Simulation summary

Task: estimate the DFT (r2SCAN) result for the Hf-Ta-Ru compound HfTaRu2 (space group P4/mmm).
Answer: free-carrier plasma frequency 4.89 eV, root mean square (RMS) electron velocity on the Fermi surface 4.73 ×10⁵ m/s, figure of merit ρ0λ 10.8 ×10⁻¹⁶ Ω m², lowest plasma frequency ωp 4.82 eV, largest principal value of ωp 5.04 eV and best-axis ρλ 10.0 ×10⁻¹⁶ Ω m²

Task: estimate the DFT (r2SCAN) result for the V-Fe-Rh-Ga compound VFeRhGa (space group F-43m).
Answer: free-carrier plasma frequency 2.39 eV, root mean square (RMS) electron velocity on the Fermi surface 2.85 ×10⁵ m/s and figure of merit ρ0λ 26.8 ×10⁻¹⁶ Ω m²

Task: estimate the DFT (r2SCAN) result for YInGa2 (space group P4/mmm).
Answer: free-carrier plasma frequency 6.39 eV, root mean square (RMS) electron velocity on the Fermi surface 9.49 ×10⁵ m/s, figure of merit ρ0λ 12.3 ×10⁻¹⁶ Ω m², lowest plasma frequency ωp 5.94 eV, largest principal value of ωp 7.21 eV and best-axis ρλ 9.76 ×10⁻¹⁶ Ω m²

Task: estimate the DFT (r2SCAN) result for the Zr-Pd-Zn compound Zr2Pd2Zn (space group P4/mbm).
Answer: free-carrier plasma frequency 3.67 eV, root mean square (RMS) electron velocity on the Fermi surface 3.59 ×10⁵ m/s, figure of merit ρ0λ 14.5 ×10⁻¹⁶ Ω m², lowest plasma frequency ωp 3.16 eV, largest principal value of ωp 4.52 eV and best-axis ρλ 11.0 ×10⁻¹⁶ Ω m²

Q: What does DFT (r2SCAN) give for MgZrNi4 (space group F-43m)?
A: The free-carrier plasma frequency is 2.68 eV, the root mean square (RMS) electron velocity on the Fermi surface is 2.85 ×10⁵ m/s and the figure of merit ρ0λ is 20.8 ×10⁻¹⁶ Ω m².

Q: What does r2SCAN+rVV10 give for the La-Pd-Bi compound LaPd3Bi3 (space group P6_3/m)?
A: The free-carrier plasma frequency is 2.77 eV, the root mean square (RMS) electron velocity on the Fermi surface is 3.35 ×10⁵ m/s, the figure of merit ρ0λ is 23.0 ×10⁻¹⁶ Ω m², the lowest plasma frequency ωp is 2.48 eV, the largest principal value of ωp is 3.27 eV and the best-axis ρλ is 16.3 ×10⁻¹⁶ Ω m².

Q: What does DFT (r2SCAN) give for Ni5P2 (space group Ibam)?
A: The free-carrier plasma frequency is 3.41 eV, the root mean square (RMS) electron velocity on the Fermi surface is 2.94 ×10⁵ m/s, the figure of merit ρ0λ is 13.7 ×10⁻¹⁶ Ω m², the lowest plasma frequency ωp is 2.94 eV, the largest principal value of ωp is 3.96 eV and the best-axis ρλ is 10.7 ×10⁻¹⁶ Ω m².

Task: estimate the DFT (r2SCAN) result for the Zr-Fe-Co compound Zr3FeCo8 (space group R3m).
Answer: free-carrier plasma frequency 2.69 eV, root mean square (RMS) electron velocity on the Fermi surface 2.39 ×10⁵ m/s, figure of merit ρ0λ 18.5 ×10⁻¹⁶ Ω m², lowest plasma frequency ωp 2.39 eV, largest principal value of ωp 2.83 eV and best-axis ρλ 17.2 ×10⁻¹⁶ Ω m²

Task: estimate the DFT (r2SCAN) result for Sr2NiIr3Sb4 (space group P-4m2).
Answer: free-carrier plasma frequency 3.83 eV, root mean square (RMS) electron velocity on the Fermi surface 4.72 ×10⁵ m/s, figure of merit ρ0λ 17.0 ×10⁻¹⁶ Ω m², lowest plasma frequency ωp 2.49 eV, largest principal value of ωp 4.34 eV and best-axis ρλ 12.8 ×10⁻¹⁶ Ω m²

Q: What does DFT (r2SCAN) give for the Fe-Pd-Pt compound Fe3Pd6Pt (space group P2_1/m)?
A: The free-carrier plasma frequency is 3.92 eV, the root mean square (RMS) electron velocity on the Fermi surface is 4.01 ×10⁵ m/s, the figure of merit ρ0λ is 18.3 ×10⁻¹⁶ Ω m², the lowest plasma frequency ωp is 3.78 eV, the largest principal value of ωp is 4.15 eV and the best-axis ρλ is 15.8 ×10⁻¹⁶ Ω m².

Q: What does r2SCAN+rVV10 give for SrZn3As3 (space group P63/m)?
A: The free-carrier plasma frequency is 2.23 eV, the root mean square (RMS) electron velocity on the Fermi surface is 3.54 ×10⁵ m/s, the figure of merit ρ0λ is 36.0 ×10⁻¹⁶ Ω m², the lowest plasma frequency ωp is 2.01 eV, the largest principal value of ωp is 2.63 eV and the best-axis ρλ is 25.2 ×10⁻¹⁶ Ω m².

Task: estimate the DFT (r2SCAN) result for the Ba-Pt-Al compound BaPt6Al12 (space group R-3m).
Answer: free-carrier plasma frequency 1.93 eV, root mean square (RMS) electron velocity on the Fermi surface 3.82 ×10⁵ m/s, figure of merit ρ0λ 56.1 ×10⁻¹⁶ Ω m², lowest plasma frequency ωp 1.57 eV, largest principal value of ωp 2.49 eV and best-axis ρλ 35.3 ×10⁻¹⁶ Ω m²

Q: What does DFT (r2SCAN) give for LaFe4Al (space group Cmmm)?
A: The free-carrier plasma frequency is 2.23 eV, the root mean square (RMS) electron velocity on the Fermi surface is 2.25 ×10⁵ m/s, the figure of merit ρ0λ is 24.0 ×10⁻¹⁶ Ω m², the lowest plasma frequency ωp is 1.10 eV, the largest principal value of ωp is 3.13 eV and the best-axis ρλ is 12.4 ×10⁻¹⁶ Ω m².

Task: estimate the r2SCAN+rVV10 result for K3Pu3SbSe8 (space group R-3m).
Answer: free-carrier plasma frequency 0.27 eV, root mean square (RMS) electron velocity on the Fermi surface 0.32 ×10⁵ m/s, figure of merit ρ0λ 322 ×10⁻¹⁶ Ω m², lowest plasma frequency ωp 0.10 eV, largest principal value of ωp 0.32 eV and best-axis ρλ 230 ×10⁻¹⁶ Ω m²

Task: estimate the r2SCAN+U result for the actinium nickel iron oxide Ac4Ni3FeO12 (space group P-1).
Answer: free-carrier plasma frequency 2.56 eV, root mean square (RMS) electron velocity on the Fermi surface 5.55 ×10⁵ m/s, figure of merit ρ0λ 44.0 ×10⁻¹⁶ Ω m², lowest plasma frequency ωp 2.10 eV, largest principal value of ωp 2.76 eV and best-axis ρλ 39.7 ×10⁻¹⁶ Ω m²

Q: What does DFT (r2SCAN) give for the Ni-Pt-Zn compound Ni3Pt4Zn2 (space group C2/m)?
A: The free-carrier plasma frequency is 4.52 eV, the root mean square (RMS) electron velocity on the Fermi surface is 4.41 ×10⁵ m/s, the figure of merit ρ0λ is 14.0 ×10⁻¹⁶ Ω m², the lowest plasma frequency ωp is 4.28 eV, the largest principal value of ωp is 4.90 eV and the best-axis ρλ is 12.7 ×10⁻¹⁶ Ω m².